[PBEsol] monoclinic Cu₂AgAsSeS₃ (space group Cm, No. 8): real part of the complex refractive index at 589 nm = 3.369, real part of the complex refractive index at 193 nm = 2.277, imaginary part of the refractive index at 193 nm = 1.812